Crystal & Space group & Case & Theory & PM-phase electronic gap within DMFT [eV] & DMFT long-time local moment along one axis in the paramagnetic state, maximum over sites [Bohr magnetons] & Largest DMFT instantaneous local moment m_inst along the spin quantisation axis [Bohr magnetons] \\
\hline
gadolinium ruthenate & Fd-3m, No. 227 & double counting: following, bands: pbesol, kelvin: 600 & PBEsol+DMFT at 600 K, paramagnetic & 0.0 & 1.64 & 2.06 \\
InPdLa3S7 & P63, No. 173 & double counting: following, bands: pbesol, kelvin: 600 & PBEsol+DMFT at 600 K, paramagnetic & 0.0 & 0.61 & 1.00 \\
Sr3YRuO6 & R-3c & double counting: following, bands: pbesol, kelvin: 600 & PBEsol+DMFT at 600 K, paramagnetic & 1.0 & 0.91 & 1.41 \\
CoI2O8 & Ama2, No. 40 & double counting: following, kelvin: 600 & PBEsol+DMFT at 600 K, paramagnetic & 0.4 & 1.00 & 1.55 \\